Formula & Case & Functional & Remark & Etch product desorption energy [eV] \\
\hline
fluorinated α-Al$_2$O$_3$ (0001) surface with an F coverage of 15.3 nm⁻² & reaction AlBr3* → Al vacancy + AlBr3(g) at a top Al atom (originally bonded to 3 O and 3 F), 1.37 nm² slab cell & HSE06-D3(BJ)//r2SCAN+rVV10 & not checked against measurements & 1.20 \\
(100) surface of HfF$_4$ & reaction HfCl3* + F* → Hf vacancy + HfFCl3(g) at a top Hf atom (originally bonded to 6 F), 1.52 nm² slab cell & ωB97M-V//r2SCAN+rVV10 & not checked against measurements; a state may be metastable & 3.12 \\
β-ZrF4(100) with one added ZrF4 unit & reaction Zr(Me2amd)2* + 2 F* → ZrF2(Me2amd)2(g) (Me2amd = N,N'-dimethylacetamidinate) at the added Zr atom (originally bonded to 6 F), 1.54 nm² cell & r2SCAN+rVV10 & not checked against measurements & 3.16 \\
SnF4(001) & reaction Sn(acac)4* → Sn vacancy + Sn(acac)4(g) at a top Sn atom (originally bonded to 6 F), 1.65 nm² cell & RPBE//r2SCAN+rVV10 & not checked against measurements; a state is an ion pair, not a neutral adsorbed molecule; a state may be metastable; crowded by its periodic images & 0.86 \\
Ir(111) with an adatom & reaction Ir(acac)3* → Ir(acac)3(g) at the added Ir atom (originally bonded to 3 Ir), 1.59 nm² cell & rev-vdW-DF2//r2SCAN+rVV10 & not checked against measurements; a state may be metastable & 3.03 \\
(10$\bar{1}$4) surface of CoCl$_2$ & reaction Co(TMEDA)* + 2 Cl* → Co vacancy + CoCl2(TMEDA)(g) (TMEDA = tetramethylethylenediamine) at a top Co atom (originally bonded to 5 Cl), 1.49 nm² slab cell & ωB97M-V//r2SCAN+rVV10 & not checked against measurements & 2.60 \\
(10$\bar{1}$4) surface of NiCl$_2$ & reaction NiH* + Cl* → Ni vacancy + NiHCl(g) at a top Ni atom (originally bonded to 5 Cl), 1.44 nm² slab cell & rev-vdW-DF2//r2SCAN+rVV10 & not checked against measurements; a state may be metastable & 2.90 \\
non-crystalline AlOF & reaction AlBr* + 2 F* → Al vacancy + AlF2Br(g) at a top Al atom (originally bonded to 4 F and 2 O), reconstructed surface, 1.39 nm² cell & HSE06-D3(BJ)//r2SCAN+rVV10 & not checked against measurements; one site of one small amorphous model & 5.37 \\
(110) surface of CuI & reaction Cu(py)* + I* → Cu vacancy + CuI(py)(g) (py = pyridine) at a top Cu atom (originally bonded to 3 I), 1.52 nm² slab cell & RPBE//r2SCAN+rVV10 & not checked against measurements; includes a rearrangement of the surface; the vacancy's form may be peculiar to r2SCAN+rVV10 & 0.34 \\
fluorinated wurtzite ZnO(10-10), with 11.9 F per nm² & reaction Zn(PEt3)2* + 2 F* → Zn vacancy + ZnF2(PEt3)2(g) at a top Zn atom (originally bonded to 4 F and 1 O), 1.34 nm² cell & ωB97M-V//r2SCAN+rVV10 & not checked against measurements; a state may be metastable; crowded by its periodic images; the surface is metastable, as it has a lower form & 3.85 \\
fluorinated rutile SnO2(110), with 9.3 F per nm² & reaction SnCl4* → Sn vacancy + SnCl4(g) at a top Sn atom (originally bonded to 5 O and 1 F), 1.29 nm² cell & r2SCAN+rVV10 & not checked against measurements; a state may be metastable; sensitive to the slab's thickness; the last uptake includes an O atom's return to its site & 1.53 \\
LaF3(0001) & reaction La(CH3)2* + F* → La vacancy + LaF(CH3)2(g) at a top La atom (originally bonded to 9 F), 1.33 nm² cell & RPBE//r2SCAN+rVV10 & not checked against measurements & 2.41 \\
bare bixbyite In2O3(111) & reaction In(acac)3* + 3 H* (on O) → In vacancy holding 3 H + In(acac)3(g) at a top In atom (originally bonded to 5 O), 1.78 nm² cell & HSE06-D3(BJ)//r2SCAN+rVV10 & not checked against measurements; a state may be metastable; crowded by its periodic images & 3.35 \\
ZnF2(110) & reaction Zn(CO)* + 2 F* → Zn vacancy + ZnF2(CO)(g) at a top Zn atom (originally bonded to 5 F), 1.65 nm² cell & r2SCAN+rVV10 & not checked against measurements & 4.43 \\
(010) surface of YF$_3$ & reaction Y(OCH3)3* → Y vacancy + Y(OCH3)3(g) at a top Y atom (originally bonded to 8 F), 1.66 nm² slab cell & ωB97M-V//r2SCAN+rVV10 & not checked against measurements; a state may be metastable & 6.52 \\
adatom-bearing Mo(110) & reaction Mo(HCOO)3* → Mo(HCOO)3(g) at the added Mo atom (originally bonded to 4 Mo), 1.75 nm² slab cell & rev-vdW-DF2//r2SCAN+rVV10 & not checked against measurements; a state may be metastable & 6.30 \\